At the B2GP-PLYP-D3(BJ)//ωB97X-D3(BJ) level, gas-phase negative ion formation via e⁻ + SeCl(NiPr2) → Se(NiPr2) + Cl⁻ (remark: not checked against measurements) shows a thermodynamic threshold (T = 0 K) of -1.08 eV.

According to TASK, interstitial O near the interface of Al2O3 on Al0.25Ga0.75N(0001) (3.8 Å into the amorphous Al2O3 from interface 1, the Ga face, (0001), of Al0.25Ga0.75N against Al2O3, bonded to 2 Al + 1 O at charge 0, bonded to 3 Al at charge -2) (remark: one site in one model; shallow levels aren't counted) has a q(EF = E_VBM), Al0.25Ga0.75N of 0.00 e and a stable charge q at the Al0.25Ga0.75N conduction-band edge Fermi level position of -2 e.

According to dielectric-dependent r²SCAN hybrid on r²SCAN geometries, Ta_Si at the Si core of the basal-plane 90° Shockley partial dislocation in silicon carbide (SiC) [P6_3mc] (4H polytype, Burgers vector 1/3⟨1-100⟩, line along ⟨11-20⟩, glide plane (0001), core structure: glide set, with the single-period reconstruction, one defect per 12.3 Å of line) (remark: the same calculation in r2SCAN missed its lab check in Si) has a defect–dislocation binding energy for q = +1, positive for attraction of 0.85 eV.

According to r2SCAN, an O atom (neighbours Ga at 1.87 Å (which has 4 O), Zn at 1.95 Å (4 O), Zn at 2.24 Å (5 O), In at 2.26 Å (6 O); 2.58 Å from the defect) at an O vacancy (charge +2; the missing O was bonded to 1 In, 1 Ga and 2 Zn; nearest metals Zn at 2.2 Å, Zn at 2.4 Å, Ga at 2.5 Å, In at 2.6 Å and Ga at 3.5 Å) in non-crystalline InGaZnO4 (remark: such values missed their lab check; a learned potential made the glass) has a C_Q(¹⁷O) of -1.69 MHz and a ηQ of 0.66.

At the LAK ΔSCF on r²SCAN geometries level, an O atom (neighbours Ga at 1.83 Å (which has 4 O), Zn at 1.91 Å (4 O), Zn at 1.97 Å (4 O); 3.27 Å from the defect) at an O vacancy holding one H (charge +1; as H on metal; the missing O was bonded to 1 In, 1 Ga and 1 Zn; nearest metals Ga at 1.7 Å, In at 2.3 Å, Zn at 2.4 Å, In at 3.3 Å and Zn at 3.3 Å) in a-InGaZnO (In:Ga:Zn = 2:1:2) (remark: not checked against measurements; a learned potential made the glass; without the cell's charged background, about 0.2 eV higher per unit of positive charge) shows an O 1s core-level binding energy shift relative to the O average in the defect-free film of -0.09 eV.

At the r²SCAN on r²SCAN+rVV10 geometries level, a Xe atom (no bond to the surface) of reacted XeF2 (split into Xe (with no bond to the surface) and 2 × F (on Mg)) on clean MgO(100) surface (coverage 0.71 per nm²) (remark: other products may be lower) shows a Bader charge on Xe in the ground state of 0.00 e, a Q_Bader of Xe (final state, incl. core-hole charge) of 0.94 e and a core-hole-induced increase in the adsorbate's Bader electron count (overestimates CT) of 0.07.

At the TASK level, a Si vacancy with added 3 H near the interface of Si3N4 on Si(001) (1.2 Å into the Si from interface 1) (remark: one site in one model; the same calculation in HSE06 missed its lab check) shows a thermodynamic charge-state transition energy (0/-1) from the top of the silicon valence band of 0.65 eV.

According to RPBE, a single Ni adatom at a B step (with a triangular microfacet) of Co(0001) (remark: the same calculation in r2SCAN+rVV10 missed its lab check on barriers) has an energy barrier for adatom hops across the upper terrace of 0.123 eV, an Ed for hopping along the lower side of the step edge of 0.314 eV, an activation energy for hopping down over the step edge, starting at the upper edge of 0.548 eV, a Schwoebel barrier for hopping over the step edge (descent saddle less terrace saddle) of 0.442 eV, a descent saddle-point energy for the exchange mechanism, relative to the upper-edge adsorption site of 0.242 eV and an additional step-edge barrier for exchange descent, taken as descent saddle energy minus terrace saddle energy of 0.136 eV.